Calculated properties

## underdense amorphous InGaZnO4 of density 5.53 g/cm³, Zn atom (neighbours O at 1.94 and 2.02 Å; H at 1.58 Å; nearest metal Ga at 2.72 Å; 1.58 Å from the defect) at an O vacancy with one H 2.3 Å away (charge 0; as H on metal; the missing O was bonded to 1 Ga and 2 Zn; the metals nearest to the vacant site are Ga at 1.6 Å, Zn at 2.0 Å, Zn at 2.7 Å, Ga at 3.0 Å and Ga at 3.7 Å)
LAK on r2SCAN geometries results
remark: not checked against measurements; a learned potential made the glass; the structure isn't a minimum in HSE06; it may ionize in a larger cell; the isotropic part lacks core polarization; this form is never the stable one in HSE06
isotropic ⁶⁷Zn hyperfine coupling constant: -28.6 MHz
smallest-magnitude principal value of the ⁶⁷Zn hyperfine tensor: -10.4 MHz
principal value of A(⁶⁷Zn) with the second-largest magnitude: -34.9 MHz
principal ⁶⁷Zn HFCC (largest in magnitude): -40.6 MHz